DFT results

Formula  Symmetry  System  Functional  Remark  ¹⁹⁵Pt isotropic hyperfine constant [MHz]
diamond cubic Si  Fd-3m  Pt on Si's site next to interstitial O, charge -1, spin 1/2, about Cs symmetry, nucleus: Pt with 4 Si at 2.29 to 2.34 Å, part of the defect and with the most spin  DD-PBE0 on HSE06 geometries  transition-metal guests' couplings missed their lab check; sensitive to the k-mesh; much of the isotropic part may be the PAW potential's error; rough, as it's sensitive to the k-mesh; the orbital term is left out, and may be large  -317